First-principles data

Q: What does r²SCAN give for an O atom (bonded to 1 In, 1 Ga and 2 Zn; 3.52 Å from the defect) at an O vacancy (charge 0; the missing O was bonded to 2 In and 1 Zn; nearest metals Zn at 1.7 Å, In at 1.8 Å, In at 2.2 Å, Zn at 2.7 Å and Zn at 3.1 Å) in amorphous InGaZnO4 (remark: such values missed their lab check; a learned potential made the glass)?
A: The quadrupole coupling C_Q of ¹⁷O is -2.83 MHz and the field-gradient asymmetry η is 0.82.